DFT results

crystal; case; functional; mean travel of the anions relative to the cations [Å]; effective charge of an anion over its travel [e]
Zn-doped polar orthorhombic ZrO2 (Pca2₁) with Zn on 3.12% of cation sites and charge-compensating vacancies on 1.56% of O sites; uniform cation-plane-crossing switching path through Pbcm (oxygen crosses), (111) film, ε_biax = -2%, one quasirandom Zr31ZnO63 cell; r²SCAN+rVV10; 0.673; -1.99
polar orthorhombic (Pca21) ZrO2 with N on 3.12% of the anion sites and compensating vacancies on 1.56% of the O sites; (001) film, in-plane strain 0% (biaxial), Zr32O61N2 cell, uniform P → −P with polar and spacer layers swapped; r²SCAN+rVV10; 0.546; -2.00
La-doped polar orthorhombic ZrO2 (Pca2₁) with La on 6.25% of cation sites and charge-compensating vacancies on 1.56% of O sites; uniform cation-plane-crossing switching path through Pbcm (oxygen crosses), (111) film, ε_biax = +1%, one quasirandom Zr30La2O63 cell; r²SCAN+rVV10; 0.734; -2.02
La-doped wurtzite ZnO with La on 8.33% of cation sites and charge-compensating vacancies on 4.17% of cation sites; zero pressure, single Zn42La4O48 SQS realization, uniform (no nucleation or domain walls) switching through the layered hexagonal structure; r²SCAN+rVV10; 1.318; -2.00